Relaxed structures from a DFT study of interstitial Pt in MgZn3Se4 (P-43m)

They can include metastable forms and reference structures, such as a clean host or a free molecule. Learned potentials proposed many of the starting structures, and made any amorphous part.

A periodic cell (Mg6PtSe24Zn18, charge -4), relaxed in HSE06:
49
Lattice="-5.7376 -5.7376 5.7376 -5.7376 5.7376 5.7376 -5.7376 0 -11.4751" pbc="T T T"
Zn -8.451 0.059 -8.7
Se -7.267 1.471 -7.114
Mg -5.765 -0.225 -5.932
Zn -8.603 -2.535 -5.737
Mg -11.453 -0.22 -5.552
Se -10.62 -3.495 -4.732
Se -4.17 1.15 -4.36
Se -9.953 1.458 -4.361
Se -7.199 -1.298 -4.092
Se -13.188 -1.292 -4.023
Zn -11.328 2.964 -3.062
Zn -2.71 -0.128 -2.894
Zn -8.764 0.058 -2.778
Zn -11.625 -2.765 -2.683
Zn -5.523 2.36 -2.712
Zn -14.697 0.11 -2.395
Se -9.768 4.455 -1.737
Se -4.198 -1.547 -1.508
Se -7.155 -4.273 -1.436
Se -10.109 -1.396 -1.292
Se -7.242 1.303 -1.288
Se -12.308 2.266 -0.992
Mg -16.859 -0.023 -0.176
Zn -8.752 2.908 -0.127
Zn -8.672 -2.943 -0.005
Zn -14.313 -1.921 -0.036
Mg -5.74 -0.234 0.001
Pt -14.339 0.615 -0.004
Mg -11.823 -0.015 0.179
Se -4.233 1.304 1.287
Se -7.193 4.084 1.386
Se -7.28 -1.555 1.504
Se -10.029 1.404 1.463
Se -12.546 -1.954 1.697
Zn -13.976 0.123 2.388
Zn -5.957 2.361 2.705
Zn -11.491 2.826 2.833
Zn -5.717 -2.914 2.899
Zn -8.765 -0.128 2.885
Se -4.674 3.78 4.041
Se -4.275 -1.301 4.094
Se -7.178 -4.342 4.267
Se -10.018 -1.657 4.34
Se -7.311 1.154 4.355
Mg -11.471 -0.078 5.735
Zn -8.544 2.8 5.736
Zn -8.459 -2.843 5.844
Se -7.104 4.341 7.027
Se -10.05 1.464 7.172

A periodic cell (Mg6PtSe24Zn18, charge -3, net moment 1 μB), relaxed in HSE06:
49
Lattice="-5.7376 -5.7376 5.7376 -5.7376 5.7376 5.7376 -5.7376 0 -11.4751" pbc="T T T"
Zn -8.562 -0.028 -8.584
Se -10.005 -1.459 -7.179
Se -7.285 1.498 -7.134
Mg -5.733 -0.024 -5.815
Zn -8.606 -3.077 -5.746
Mg -11.476 -0.017 -5.666
Zn -8.597 3.17 -5.746
Se -7.207 -1.463 -4.303
Se -4.123 1.287 -4.308
Se -9.923 1.503 -4.348
Se -10.334 -3.916 -4.117
Zn -11.224 3.131 -3.048
Zn -5.726 -2.847 -2.914
Zn -2.712 -0.09 -2.864
Zn -8.648 -0.025 -2.901
Zn -11.719 -2.608 -2.693
Zn -5.548 2.538 -2.748
Zn -14.479 0.151 -2.508
Se -12.609 1.829 -1.628
Se -9.818 4.48 -1.58
Se -7.159 -4.24 -1.495
Se -4.211 -1.499 -1.494
Se -10.056 -1.344 -1.353
Se -7.221 1.328 -1.39
Zn -8.636 -2.884 -0.058
Mg -16.963 0.062 -0.053
Zn -8.687 2.878 -0.114
Mg -5.734 -0.142 0
Pt -14.356 0.062 0.001
Mg -11.745 0.058 0.045
Se -1.417 -1.35 1.349
Se -4.251 1.333 1.389
Se -10.05 1.458 1.417
Se -7.195 4.158 1.373
Se -7.263 -1.5 1.486
Se -12.601 -1.784 1.643
Zn -14.191 0.155 2.506
Zn -5.924 2.54 2.747
Zn -5.744 -2.847 2.904
Zn -8.764 -0.087 2.851
Se -4.612 3.955 4.101
Se -7.167 -4.276 4.304
Se -7.353 1.287 4.3
Se -10.011 -1.579 4.358
Mg -11.471 -0.001 5.735
Zn -8.521 -2.859 5.844
Zn -8.578 2.851 5.787
Se -10.048 1.494 7.228
Se -7.388 -1.259 7.311

A periodic cell (Mg6PtSe24Zn18, charge -1, net moment 1 μB), relaxed in HSE06:
49
Lattice="-5.7376 -5.7376 5.7376 -5.7376 5.7376 5.7376 -5.7376 0 -11.4751" pbc="T T T"
Zn -8.582 -0.005 -8.565
Se -9.986 -1.473 -7.17
Se -7.25 1.506 -7.135
Mg -5.739 0.004 -5.754
Zn -8.599 -2.997 -5.722
Mg -11.444 0.009 -5.703
Zn -8.59 3.068 -5.726
Se -7.2 -1.473 -4.286
Se -9.94 1.509 -4.315
Se -12.984 -1.361 -4.208
Se -10.172 -4.075 -4.107
Zn -11.328 3.039 -3.016
Zn -5.721 -2.852 -2.882
Zn -8.603 -0.004 -2.891
Zn -2.793 -0.026 -2.845
Zn -11.606 -2.687 -2.69
Zn -14.381 0.058 -2.693
Zn -5.576 2.702 -2.717
Se -12.769 1.652 -1.606
Se -7.181 -4.253 -1.485
Se -4.232 -1.482 -1.471
Se -9.94 4.371 -1.515
Se -10.006 -1.371 -1.383
Se -7.195 1.399 -1.416
Zn -8.647 2.874 -0.062
Zn -8.605 -2.869 -0.02
Mg -5.719 -0.072 0.011
Pt -14.343 0.021 0.014
Mg -11.605 0.048 0.034
Mg -17.069 0.053 -0.003
Se -1.445 -1.379 1.408
Se -4.246 1.404 1.436
Se -10.014 1.474 1.45
Se -7.22 4.25 1.403
Se -9.939 -4.337 1.466
Se -7.213 -1.484 1.485
Se -12.724 -1.611 1.636
Zn -14.28 0.056 2.695
Zn -5.862 2.711 2.734
Zn -5.725 -2.85 2.898
Zn -8.649 -0.025 2.858
Se -4.454 4.142 4.127
Se -7.172 -4.262 4.303
Se -9.96 -1.486 4.349
Se -7.24 1.405 4.285
Mg -11.462 0.023 5.743
Zn -8.536 -2.86 5.812
Zn -8.578 2.868 5.768
Se -10.007 1.488 7.233

A periodic cell (Mg6PtSe24Zn18, charge +2, net moment 2 μB), relaxed in HSE06 with forces of up to 0.12 eV/Å left:
49
Lattice="-5.7376 -5.7376 5.7376 -5.7376 5.7376 5.7376 -5.7376 0 -11.4751" pbc="T T T"
Se -7.194 -1.463 -9.962
Se -7.203 1.487 -7.177
Zn -8.769 -2.717 -5.864
Zn -8.643 2.893 -5.757
Mg -5.75 0.034 -5.712
Se -9.952 -4.276 -4.261
Se -7.201 -1.52 -4.266
Se -10.01 1.488 -4.254
Se -12.938 -1.442 -4.241
Zn -11.507 -2.86 -2.861
Zn -8.609 0.033 -2.87
Zn -2.829 0.046 -2.86
Zn -11.493 2.858 -2.851
Zn -5.583 -2.72 -2.715
Se -9.919 -1.547 -1.55
Se -7.178 -4.275 -1.511
Se -7.219 1.49 -1.475
Se -4.195 -1.367 -1.363
Se -10.09 4.215 -1.379
Se -12.968 1.455 -1.345
Mg -11.348 -0.143 -0.138
Zn -8.602 -2.872 0.026
Mg -5.765 0.051 0.037
Zn -8.605 2.866 0.019
Se -10.014 -4.255 1.478
Se -7.229 -1.45 1.458
Se -12.936 -1.376 1.466
Pt -12.923 1.462 1.455
Se -10.122 1.455 1.474
Se -4.275 1.492 1.477
Se -7.23 4.276 1.468
Zn -5.776 -2.871 2.858
Zn -11.444 -2.847 2.905
Zn -8.635 -0.043 2.906
Zn -2.862 0.047 2.857
Zn -5.764 2.86 2.863
Zn -14.46 -0.135 3.009
Se -4.368 -1.358 4.213
Se -7.181 -4.257 4.308
Se -10.007 -1.477 4.307
Se -7.257 1.48 4.251
Se -4.309 4.26 4.279
Mg -5.742 5.71 5.743
Zn -8.591 -2.87 5.767
Mg -11.447 -0.027 5.766
Mg -5.796 0.064 5.757
Zn -8.585 2.857 5.787
Se -10.013 1.471 7.235
Zn -8.66 -0.04 8.631

A periodic cell (Mg6PtSe24Zn18, charge +4), relaxed in DD-RSH-CAM:
49
Lattice="-5.7376 -5.7376 5.7376 -5.7376 5.7376 5.7376 -5.7376 0 -11.4751" pbc="T T T"
Se -7.168 -1.466 -9.919
Se -7.184 1.474 -7.155
Zn -8.88 -2.619 -5.955
Zn -8.682 2.896 -5.816
Mg -5.773 0.013 -5.681
Mg -11.473 5.672 -5.737
Se -9.811 -4.3 -4.292
Se -7.195 -1.688 -4.272
Se -10.002 1.482 -4.272
Se -12.892 -1.421 -4.244
Zn -8.627 0.03 -2.877
Zn -11.518 -2.86 -2.849
Zn -2.798 0.091 -2.835
Zn -11.477 2.84 -2.845
Zn -5.475 -2.629 -2.622
Se -9.883 -1.588 -1.595
Se -7.225 1.488 -1.51
Se -4.145 -1.276 -1.289
Se -10.155 4.179 -1.317
Se -13.019 1.443 -1.198
Mg -11.29 -0.199 -0.223
Zn -8.625 -2.892 0.016
Zn -8.599 2.868 -0.006
Mg -5.772 0.1 0.053
Se -7.248 -1.451 1.397
Pt -12.915 1.431 1.439
Se -7.272 4.296 1.443
Se -10.03 -4.273 1.468
Se -12.943 -1.211 1.465
Se -10.288 1.441 1.491
Se -4.277 1.524 1.469
Zn -5.795 -2.857 2.835
Zn -2.867 0.081 2.833
Zn -5.801 2.859 2.826
Zn -11.396 -2.842 2.932
Zn -8.623 -0.121 2.937
Zn -14.547 -0.197 3.099
Se -12.871 1.439 4.082
Se -4.442 -1.27 4.152
Se -7.315 1.503 4.206
Se -7.127 -4.238 4.34
Se -10 -1.493 4.341
Se -4.356 4.241 4.262
Mg -5.839 0.124 5.725
Zn -8.561 -2.873 5.783
Mg -11.424 -0.054 5.774
Zn -8.566 2.873 5.805
Se -10.015 1.484 7.228
Zn -8.729 -0.113 8.584

A periodic cell (Mg6PtSe24Zn18, charge +3, net moment 1 μB), relaxed in DD-RSH-CAM:
49
Lattice="-5.7376 -5.7376 5.7376 -5.7376 5.7376 5.7376 -5.7376 0 -11.4751" pbc="T T T"
Se -7.215 -1.498 -9.877
Se -7.249 1.475 -7.098
Zn -8.954 -2.735 -5.844
Mg -5.785 -0.019 -5.699
Zn -8.698 2.934 -5.745
Se -10.101 -4.294 -4.264
Se -7.197 -1.696 -4.276
Se -12.96 -1.397 -4.219
Se -10.008 1.488 -4.218
Zn -8.602 -0.004 -2.869
Zn -2.818 0.082 -2.887
Zn -11.613 -2.87 -2.833
Zn -11.487 2.846 -2.78
Se -9.94 -1.575 -1.595
Se -7.16 1.482 -1.555
Se -4.143 -1.333 -1.356
Se -10.087 4.196 -1.323
Se -13.012 1.443 -1.18
Mg -11.229 -0.125 -0.146
Zn -8.605 -2.882 -0.043
Mg -0.125 -0.068 0.012
Mg -5.736 0.068 0.008
Zn -8.497 2.867 -0.021
Se -10.026 -4.265 1.413
Se -7.207 -1.472 1.369
Pt -12.913 1.432 1.44
Se -10 1.444 1.447
Se -7.199 4.327 1.428
Se -12.938 -1.196 1.467
Se -4.28 1.501 1.472
Zn -5.795 -2.866 2.838
Zn -5.772 2.875 2.84
Zn -11.376 -2.808 2.881
Zn -8.543 -0.069 2.892
Zn -2.898 0.058 2.886
Zn -14.63 -0.103 2.998
Zn -11.148 3.004 2.999
Se -12.873 1.444 4.054
Se -4.44 -1.327 4.216
Se -7.19 -4.232 4.309
Se -9.963 -1.455 4.287
Se -7.243 1.5 4.25
Se -4.377 4.273 4.312
Mg -11.41 -0.02 5.713
Zn -8.593 -2.853 5.78
Mg -5.814 0.101 5.783
Zn -8.572 2.857 5.803
Se -10.024 1.475 7.229
Zn -8.734 -0.065 8.651

A periodic cell (Mg6PtSe24Zn18, charge +2), relaxed in DD-RSH-CAM:
49
Lattice="-5.7376 -5.7376 5.7376 -5.7376 5.7376 5.7376 -5.7376 0 -11.4751" pbc="T T T"
Se -7.265 -1.536 -9.83
Zn -8.663 0.034 -8.531
Se -7.324 1.466 -7.01
Zn -9.06 -2.853 -5.699
Mg -5.798 -0.06 -5.694
Zn -8.722 2.975 -5.653
Mg -11.523 0.076 -5.622
Se -7.207 -1.724 -4.268
Se -10.406 -4.288 -4.219
Se -10.023 1.495 -4.145
Zn -8.585 -0.037 -2.852
Zn -2.827 0.065 -2.943
Zn -11.737 -2.845 -2.753
Zn -11.51 2.85 -2.694
Se -10.003 -1.54 -1.562
Se -7.07 1.472 -1.622
Se -4.139 -1.408 -1.445
Se -10.025 4.218 -1.326
Se -13.026 1.446 -1.135
Zn -8.576 -2.877 -0.115
Mg -5.683 0.028 -0.051
Zn -8.347 2.893 -0.075
Mg -0.256 -0.085 0.021
Mg -11.162 -0.013 -0.034
Se -7.134 -1.516 1.328
Se -10.006 -4.261 1.352
Se -9.674 1.439 1.387
Se -7.104 4.369 1.407
Se -12.944 -1.162 1.479
Pt -12.948 1.435 1.453
Se -4.274 1.474 1.472
Zn -5.776 -2.886 2.847
Zn -11.337 -2.772 2.812
Zn -11.04 2.859 2.829
Zn -8.393 -0.059 2.862
Zn -14.738 0.007 2.909
Zn -5.735 2.886 2.85
Se -12.87 1.45 4.015
Se -9.912 -1.419 4.228
Se -7.245 -4.232 4.274
Se -4.439 -1.384 4.287
Se -7.156 1.496 4.3
Se -4.397 4.302 4.366
Mg -11.38 0.021 5.642
Zn -8.612 -2.837 5.777
Zn -8.573 2.841 5.791
Se -10.018 1.464 7.227
Se -7.29 -1.37 7.288
Zn -8.74 -0.017 8.723

A periodic cell (Mg6PtSe24Zn18, charge +1, net moment 1 μB), relaxed in DD-RSH-CAM:
49
Lattice="-5.7376 -5.7376 5.7376 -5.7376 5.7376 5.7376 -5.7376 0 -11.4751" pbc="T T T"
Se -7.22 1.436 -7.205
Zn -8.544 -2.682 -5.827
Zn -8.653 2.823 -5.781
Mg -5.731 0.041 -5.731
Se -7.162 -1.431 -4.274
Se -10.017 1.446 -4.276
Se -10.327 -4.232 -4.214
Zn -8.569 0.031 -2.887
Zn -2.868 -0.02 -2.885
Zn -11.396 2.927 -2.918
Zn -11.602 -2.683 -2.685
Se -4.274 -1.469 -1.477
Se -9.925 -1.447 -1.453
Se -12.897 1.378 -1.512
Se -7.179 1.491 -1.481
Se -7.153 -4.267 -1.422
Se -10.019 4.258 -1.407
Zn -8.563 -2.871 0.035
Mg -11.341 0.002 0.002
Mg -5.732 -0.009 -0.034
Zn -8.569 2.851 0.028
Pt -14.111 0.599 0.607
Se -12.891 -1.519 1.375
Se -4.277 1.447 1.42
Se -9.997 -4.268 1.452
Se -7.17 -1.446 1.458
Se -9.973 1.465 1.483
Se -7.186 4.278 1.451
Zn -2.874 0.004 2.813
Zn -5.748 2.828 2.826
Zn -11.354 -2.893 2.946
Zn -5.743 -2.884 2.854
Zn -8.565 -0.001 2.871
Zn -11.461 2.855 2.856
Zn -14.252 -0.088 3.063
Se -7.203 -4.291 4.243
Se -4.295 -1.431 4.241
Se -4.301 4.238 4.233
Se -9.973 -1.431 4.298
Se -7.184 1.457 4.275
Zn -8.588 -2.904 5.721
Mg -5.746 0.004 5.735
Zn -8.614 2.847 5.708
Mg -5.801 5.667 5.675
Mg -11.448 -0.006 5.763
Se -7.209 -1.46 7.173
Se -10.011 1.473 7.194
Se -7.213 4.231 7.202
Zn -8.652 -0.032 8.553

A periodic cell (Mg6PtSe24Zn18), relaxed in DD-RSH-CAM:
49
Lattice="-5.7376 -5.7376 5.7376 -5.7376 5.7376 5.7376 -5.7376 0 -11.4751" pbc="T T T"
Zn -8.521 0.08 -8.662
Se -7.141 1.48 -7.202
Se -9.974 4.222 -7.192
Se -9.923 -1.298 -7.148
Zn -8.609 -2.879 -5.756
Mg -5.727 -0.008 -5.745
Mg -11.476 0.075 -5.7
Zn -8.578 2.836 -5.725
Se -9.999 -4.299 -4.316
Se -12.85 -1.48 -4.275
Se -7.211 -1.456 -4.305
Se -12.899 4.281 -4.275
Se -9.999 1.478 -4.244
Zn -11.405 -2.894 -2.879
Zn -5.802 -2.881 -2.877
Zn -8.602 -0.017 -2.876
Zn -2.897 -0.04 -2.933
Zn -11.48 2.87 -2.858
Zn -14.27 -0.064 -2.846
Se -7.236 -4.28 -1.462
Se -9.994 -1.463 -1.455
Se -4.35 -1.474 -1.498
Se -12.931 1.459 -1.459
Se -7.199 1.472 -1.509
Se -10.015 4.286 -1.474
Mg -5.705 0.079 -0.051
Zn -8.641 2.827 -0.05
Zn -8.583 -2.862 0.027
Mg -11.478 -0.014 -0.019
Se -10.015 -4.276 1.437
Se -12.928 -1.458 1.444
Se -7.261 -1.279 1.408
Se -10.076 1.489 1.434
Se -7.221 4.183 1.445
Se -4.272 1.498 1.462
Pt -5.991 -4.749 2.725
Zn -11.47 -2.872 2.833
Zn -14.343 -0.009 2.846
Zn -5.756 -2.407 2.919
Zn -8.675 0.102 2.882
Zn -5.738 2.84 2.894
Se -10.079 -1.411 4.231
Se -7.22 1.485 4.304
Se -7.522 -4.448 4.553
Mg -11.549 -0.004 5.75
Zn -8.608 2.986 5.7
Zn -8.708 -2.679 5.788
Se -9.805 1.277 7.031
Mg -11.446 -0.01 11.418

A periodic cell (Mg6PtSe24Zn18, charge -1, net moment 1 μB), relaxed in DD-RSH-CAM:
49
Lattice="-5.7376 -5.7376 5.7376 -5.7376 5.7376 5.7376 -5.7376 0 -11.4751" pbc="T T T"
Zn -8.58 -0.003 -8.564
Se -9.992 -1.466 -7.163
Se -7.244 1.499 -7.128
Mg -5.739 0.005 -5.753
Zn -8.599 -2.99 -5.722
Mg -11.444 0.01 -5.704
Zn -8.591 3.065 -5.725
Se -7.194 -1.467 -4.293
Se -9.946 1.502 -4.322
Se -12.977 -1.351 -4.214
Se -10.176 -4.08 -4.112
Zn -11.329 3.04 -3.017
Zn -5.721 -2.852 -2.882
Zn -8.605 -0.002 -2.891
Zn -2.79 -0.027 -2.844
Zn -11.605 -2.687 -2.69
Zn -14.382 0.06 -2.699
Zn -5.574 2.701 -2.716
Se -12.765 1.647 -1.6
Se -7.175 -4.258 -1.477
Se -4.237 -1.479 -1.465
Se -9.947 4.381 -1.509
Se -10.013 -1.362 -1.375
Se -7.189 1.391 -1.41
Zn -8.649 2.873 -0.065
Zn -8.609 -2.87 -0.02
Mg -5.72 -0.075 0.011
Pt -14.342 0.022 0.013
Mg -11.607 0.048 0.035
Mg -17.067 0.053 -0.005
Se -1.439 -1.371 1.4
Se -4.252 1.396 1.43
Se -10.02 1.469 1.444
Se -7.216 4.254 1.394
Se -9.942 -4.346 1.461
Se -7.208 -1.48 1.479
Se -12.72 -1.607 1.633
Zn -14.28 0.058 2.7
Zn -5.863 2.71 2.733
Zn -5.725 -2.85 2.899
Zn -8.652 -0.026 2.857
Se -4.458 4.146 4.13
Se -7.165 -4.268 4.309
Se -7.236 1.396 4.289
Se -9.964 -1.481 4.358
Mg -11.463 0.022 5.743
Zn -8.533 -2.861 5.816
Zn -8.575 2.867 5.768
Se -10.013 1.483 7.225

A periodic cell (Mg6PtSe24Zn18, charge -2), relaxed in DD-RSH-CAM:
49
Lattice="-5.7376 -5.7376 5.7376 -5.7376 5.7376 5.7376 -5.7376 0 -11.4751" pbc="T T T"
Zn -8.577 -0.021 -8.57
Se -9.991 -1.486 -7.161
Se -7.284 1.498 -7.113
Mg -5.757 -0.008 -5.775
Zn -8.607 -3.093 -5.738
Mg -11.45 -0.005 -5.708
Zn -8.597 3.143 -5.743
Se -9.926 1.502 -4.367
Se -7.217 -1.487 -4.321
Se -4.19 1.345 -4.286
Se -10.255 -4.002 -4.066
Zn -11.3 3.075 -3.078
Zn -5.743 -2.861 -2.904
Zn -2.767 -0.056 -2.851
Zn -8.632 -0.019 -2.913
Zn -11.656 -2.648 -2.66
Zn -5.552 2.645 -2.691
Zn -14.407 0.071 -2.611
Se -12.702 1.721 -1.674
Se -9.934 4.422 -1.551
Se -7.191 -4.27 -1.496
Se -4.238 -1.503 -1.481
Se -7.208 1.346 -1.401
Se -10.041 -1.327 -1.345
Zn -8.699 2.858 -0.115
Zn -8.639 -2.882 -0.045
Mg -5.736 -0.124 0
Pt -14.346 -0.004 -0.001
Mg -11.719 0.05 0.031
Mg -16.972 0.055 -0.024
Se -1.432 -1.335 1.343
Se -7.248 4.219 1.34
Se -4.261 1.349 1.397
Se -10.058 1.449 1.417
Se -7.236 -1.505 1.477
Se -12.657 -1.68 1.69
Zn -14.281 0.072 2.594
Zn -5.913 2.653 2.685
Zn -8.704 -0.052 2.844
Zn -5.731 -2.861 2.899
Se -4.549 4.071 4.047
Se -7.152 -4.291 4.313
Se -7.277 1.348 4.277
Se -9.96 -1.518 4.39
Mg -11.474 0.012 5.733
Zn -8.509 -2.88 5.842
Zn -8.571 2.854 5.772
Se -10.023 1.471 7.224
Se -7.28 -1.31 7.274

A periodic cell (Mg6PtSe24Zn18, charge -4), relaxed in DD-RSH-CAM:
49
Lattice="-5.7376 -5.7376 5.7376 -5.7376 5.7376 5.7376 -5.7376 0 -11.4751" pbc="T T T"
Zn -8.445 0.069 -8.696
Se -7.272 1.476 -7.087
Mg -5.766 -0.222 -5.933
Zn -8.603 -2.536 -5.737
Mg -11.452 -0.216 -5.551
Se -10.617 -3.506 -4.72
Se -4.17 1.138 -4.372
Se -9.946 1.463 -4.389
Se -7.196 -1.285 -4.098
Se -13.182 -1.275 -4.021
Zn -11.321 2.969 -3.072
Zn -2.71 -0.135 -2.895
Zn -8.769 0.068 -2.782
Zn -11.631 -2.761 -2.674
Zn -5.513 2.346 -2.702
Zn -14.695 0.112 -2.398
Se -9.774 4.473 -1.738
Se -4.208 -1.552 -1.505
Se -7.15 -4.28 -1.427
Se -10.121 -1.377 -1.281
Se -7.241 1.298 -1.277
Se -12.311 2.257 -1.005
Mg -16.849 -0.018 -0.183
Zn -8.766 2.908 -0.133
Zn -8.678 -2.941 -0.01
Zn -14.315 -1.925 -0.034
Mg -5.74 -0.238 0.001
Pt -14.339 0.617 -0.004
Mg -11.833 -0.009 0.186
Se -4.235 1.3 1.277
Se -7.192 4.084 1.372
Se -7.27 -1.56 1.501
Se -10.026 1.395 1.461
Se -12.538 -1.956 1.705
Zn -13.979 0.125 2.391
Zn -5.968 2.349 2.695
Zn -11.498 2.821 2.824
Zn -5.709 -2.919 2.909
Zn -8.765 -0.135 2.885
Se -4.681 3.778 4.034
Se -4.278 -1.288 4.1
Se -7.18 -4.351 4.27
Se -10.02 -1.657 4.354
Se -7.31 1.142 4.366
Mg -11.471 -0.08 5.735
Zn -8.538 2.801 5.74
Zn -8.445 -2.843 5.85
Se -7.093 4.36 7.017
Se -10.055 1.457 7.164

A periodic cell (Mg6PtSe24Zn18, charge -3, net moment 1 μB), relaxed in DD-RSH-CAM with forces of up to 0.13 eV/Å left:
49
Lattice="-5.7376 -5.7376 5.7376 -5.7376 5.7376 5.7376 -5.7376 0 -11.4751" pbc="T T T"
Zn -8.559 -0.027 -8.581
Se -10.007 -1.454 -7.168
Se -7.285 1.493 -7.12
Mg -5.734 -0.022 -5.814
Zn -8.606 -3.08 -5.746
Mg -11.475 -0.015 -5.666
Zn -8.598 3.179 -5.745
Se -9.923 1.498 -4.362
Se -7.206 -1.459 -4.314
Se -4.122 1.274 -4.314
Se -10.344 -3.919 -4.114
Zn -11.217 3.138 -3.058
Zn -2.706 -0.092 -2.859
Zn -8.651 -0.024 -2.904
Zn -11.725 -2.602 -2.683
Zn -5.538 2.527 -2.739
Zn -14.484 0.158 -2.506
Se -12.599 1.827 -1.631
Se -9.822 4.498 -1.577
Se -7.153 -4.246 -1.485
Se -4.217 -1.5 -1.489
Se -7.218 1.318 -1.383
Se -10.066 -1.329 -1.342
Zn -8.642 -2.884 -0.06
Mg -16.952 0.064 -0.06
Zn -8.692 2.879 -0.121
Mg -5.734 -0.147 0
Pt -14.356 0.067 0.001
Mg -11.757 0.06 0.051
Se -1.407 -1.335 1.337
Se -4.254 1.323 1.382
Se -10.055 1.453 1.408
Se -7.193 4.163 1.362
Se -7.256 -1.501 1.482
Se -12.594 -1.787 1.651
Zn -14.187 0.16 2.505
Zn -5.932 2.529 2.738
Zn -8.769 -0.09 2.846
Zn -11.468 2.888 2.819
Zn -5.739 -2.85 2.909
Se -4.618 3.953 4.092
Se -7.163 -4.281 4.313
Se -7.354 1.273 4.306
Se -10.013 -1.575 4.37
Mg -11.472 -0.002 5.735
Zn -8.572 2.85 5.789
Zn -8.516 -2.858 5.851
Se -10.054 1.488 7.219
Se -7.384 -1.241 7.309

A periodic cell (Mg6PtSe24Zn18, charge +2, net moment 2 μB), relaxed in DD-RSH-CAM:
49
Lattice="-5.7376 -5.7376 5.7376 -5.7376 5.7376 5.7376 -5.7376 0 -11.4751" pbc="T T T"
Se -7.185 -1.459 -9.954
Se -7.197 1.478 -7.17
Zn -8.78 -2.709 -5.876
Zn -8.643 2.895 -5.756
Mg -5.753 0.032 -5.707
Se -9.952 -4.29 -4.275
Se -7.195 -1.526 -4.272
Se -10.014 1.478 -4.264
Se -12.925 -1.435 -4.247
Zn -11.503 -2.87 -2.867
Zn -8.606 0.03 -2.874
Zn -2.825 0.056 -2.852
Zn -11.491 2.85 -2.847
Zn -5.573 -2.712 -2.703
Se -9.924 -1.545 -1.548
Se -7.213 1.481 -1.473
Se -4.198 -1.352 -1.353
Se -10.098 4.215 -1.363
Se -12.971 1.444 -1.345
Mg -11.342 -0.148 -0.145
Zn -8.603 -2.883 0.019
Mg -5.762 0.059 0.041
Zn -8.604 2.857 0.024
Se -7.23 -1.445 1.44
Pt -12.918 1.452 1.449
Se -10.021 -4.265 1.475
Se -12.933 -1.367 1.465
Se -10.127 1.443 1.475
Se -4.281 1.5 1.473
Se -7.233 4.287 1.462
Zn -5.779 -2.862 2.85
Zn -11.443 -2.844 2.907
Zn -8.632 -0.045 2.908
Zn -2.865 0.055 2.853
Zn -5.77 2.867 2.862
Zn -14.474 -0.142 3.022
Se -4.377 -1.347 4.21
Se -12.903 1.447 4.226
Se -7.167 -4.25 4.317
Se -10.01 -1.472 4.314
Se -7.257 1.484 4.255
Se -4.318 4.261 4.284
Mg -5.745 5.705 5.742
Zn -8.589 -2.863 5.769
Mg -11.444 -0.028 5.77
Mg -5.798 0.068 5.751
Zn -8.583 2.866 5.792
Se -10.016 1.473 7.229
Zn -8.665 -0.044 8.628

A periodic cell (Mg6PtSe24Zn18), relaxed in HSE06:
49
Lattice="-5.7376 -5.7376 5.7376 -5.7376 5.7376 5.7376 -5.7376 0 -11.4751" pbc="T T T"
Se -7.201 1.398 -7.252
Zn -8.545 -2.847 -5.786
Zn -8.629 2.779 -5.816
Mg -11.452 -0.044 -5.736
Mg -5.771 0.024 -5.675
Se -10.294 -3.944 -4.468
Se -12.948 -1.46 -4.256
Se -9.996 1.443 -4.285
Se -7.208 -1.478 -4.243
Zn -8.602 -0.001 -2.873
Zn -2.877 -0.008 -2.862
Zn -11.446 2.891 -2.946
Zn -5.769 -2.89 -2.844
Zn -5.696 2.862 -2.761
Zn -11.53 -2.755 -2.704
Se -12.916 1.478 -1.555
Se -4.275 -1.487 -1.471
Se -9.98 -1.4 -1.414
Se -7.213 1.459 -1.443
Se -7.166 -4.198 -1.274
Se -10.085 4.178 -1.322
Mg -17.15 -0.021 -0.04
Mg -5.73 -0.02 -0.006
Mg -11.497 0.067 0.006
Zn -8.635 -2.795 0.113
Zn -8.595 2.805 0.083
Pt -14.199 0.257 1.014
Se -12.782 -1.69 1.272
Se -4.268 1.465 1.425
Se -10.02 -4.263 1.509
Se -7.186 -1.425 1.525
Se -10.023 1.441 1.538
Se -7.214 4.255 1.484
Zn -2.862 -0.018 2.785
Zn -5.74 2.83 2.843
Zn -5.732 -2.864 2.901
Zn -8.594 0.011 2.917
Zn -14.393 0.011 3.359
Se -7.202 -4.296 4.246
Se -4.23 -1.433 4.222
Se -4.261 4.223 4.209
Se -9.984 -1.453 4.322
Se -7.181 1.46 4.295
Zn -8.56 -2.896 5.74
Zn -8.593 2.87 5.726
Mg -11.444 -0.014 5.816
Se -7.171 4.277 7.146
Se -10.003 1.504 7.215
Zn -8.624 0 8.573

A periodic cell (Mg6PtSe24Zn18), relaxed in DD-RSH-CAM:
49
Lattice="-5.7376 -5.7376 5.7376 -5.7376 5.7376 5.7376 -5.7376 0 -11.4751" pbc="T T T"
Se -7.196 1.392 -7.239
Zn -8.557 -2.838 -5.789
Zn -8.624 2.79 -5.808
Mg -11.455 -0.038 -5.732
Mg -5.771 0.023 -5.674
Se -10.284 -3.967 -4.455
Se -12.938 -1.454 -4.259
Se -7.203 -1.472 -4.252
Se -10.001 1.439 -4.291
Zn -8.599 0.002 -2.874
Zn -2.878 -0.01 -2.864
Zn -11.442 2.895 -2.943
Zn -5.772 -2.892 -2.845
Zn -11.529 -2.76 -2.705
Zn -5.688 2.854 -2.749
Se -4.283 -1.481 -1.465
Se -12.907 1.48 -1.543
Se -9.984 -1.395 -1.41
Se -7.208 1.449 -1.432
Se -7.163 -4.211 -1.276
Se -10.088 4.192 -1.32
Mg -17.156 -0.014 -0.04
Mg -5.729 -0.022 -0.003
Mg -11.497 0.059 0.006
Zn -8.635 -2.798 0.106
Zn -8.6 2.808 0.079
Pt -14.213 0.223 0.977
Se -12.767 -1.685 1.289
Se -4.273 1.459 1.42
Se -10.026 -4.271 1.501
Se -7.18 -1.421 1.515
Se -10.033 1.434 1.527
Se -7.207 4.262 1.475
Zn -2.859 -0.015 2.786
Zn -5.741 2.83 2.843
Zn -5.734 -2.862 2.901
Zn -8.595 0.012 2.914
Zn -14.386 0.009 3.323
Se -4.244 -1.42 4.229
Se -4.269 4.234 4.217
Se -7.198 -4.302 4.252
Se -9.988 -1.442 4.334
Se -7.174 1.455 4.301
Zn -8.558 -2.893 5.743
Zn -8.594 2.871 5.727
Mg -11.445 -0.012 5.817
Se -7.163 4.285 7.139
Se -10.009 1.498 7.211
Zn -8.619 0.006 8.579
